Simulation summary

At the HSE06 on r²SCAN geometries level, a Ga atom (bonded to 4 O; 2.46 Å from the defect) at an O vacancy (charge 0; the missing O was bonded to 1 In and 2 Ga; nearest metals In at 1.6 Å, Ga at 1.6 Å, Ga at 2.5 Å, Ga at 3.3 Å and Ga at 3.6 Å) in low-density non-crystalline InGaZnO<sub>4</sub> (mass density 4.75 g/cm³) (remark: such values missed their lab check; a learned potential made the glass; includes a lasting rearrangement of the glass) shows a ⁷¹Ga quadrupole coupling constant (C_Q) of 30.7 MHz.